HSE06 run on La4BiAs2 in P21/m, P substituting for As, 1 in 8 finished: average DOS within approximately ±0.4 eV of the Fermi level = 0.602 states/eV per atom
vdW-DF-cx run on L12-ordered Pt3Cr, Ge_Pt defect, 16.7% Ge finished: average DOS within approximately ±0.4 eV of the Fermi level = 0.800 states/eV per atom, spin polarization P close to the Fermi level = 46.42 %, net spin magnetization integrated over the cell = 6.744 Bohr magnetons, highest spin moment of any atom = 3.184 Bohr magnetons
HSE06 run on tetragonal Zn6AuNi in P4/mmm, #123, O_i⁰ defect, 32-atom cell finished: average DOS within approximately ±0.4 eV of the Fermi level = 0.223 states/eV per atom
optB86b-vdW run on triclinic BiSc7Te2Se2 in P1, #1, middle pair finished: average DOS within approximately ±0.4 eV of the Fermi level = 0.916 states/eV per atom
rVV10 run on trigonal WTa2Se2Te4 in P3m1, #156, Ta_Te⁰ defect (site 3 of 4), 36-atom cell (remark: doubtful: the cells may differ in a second way, such as a distortion that only some of them made, so their differences needn't come from the stated change) finished: average DOS within approximately ±0.4 eV of the Fermi level = 0.505 states/eV per atom
r2SCAN+rVV10 run on trigonal PtTiSe3Te in P3m1, #156, H_i⁰ defect, 24-atom cell finished: average DOS within approximately ±0.4 eV of the Fermi level = 0.461 states/eV per atom
PBEsol run on trigonal TiZrHf2N4 in P3m1, #156, O_N defect (next to 6 Hf), 1 in 16 finished: average DOS within approximately ±0.4 eV of the Fermi level = 0.294 states/eV per atom
r2SCAN run on rhombohedral Ni3Mg2B in R-3m, #166, Pt_Ni defect, 1 in 12 finished: average DOS within approximately ±0.4 eV of the Fermi level = 0.429 states/eV per atom
GFN1-xTB (tight binding) run on triclinic Ge10Si5C in P1, #1, V_Si⁰ defect (site 1 of 5), 32-atom cell finished: average DOS within approximately ±0.4 eV of the Fermi level = 0.219 states/eV per atom
HSE06 run on monoclinic NiPdFe3Mn in Pm, #6 finished: average DOS within approximately ±0.4 eV of the Fermi level = 0.330 states/eV per atom, spin polarization P close to the Fermi level = -29.26 %
r2SCAN run on ZrGaAl2 in P4/mmm finished: average DOS within approximately ±0.4 eV of the Fermi level = 0.419 states/eV per atom
r2SCAN run on orthorhombic Ag3NiCo4 in Pmm2, #25 finished: average DOS within approximately ±0.4 eV of the Fermi level = 0.760 states/eV per atom, spin polarization P close to the Fermi level = -63.69 %, highest spin moment of any atom = 2.053 Bohr magnetons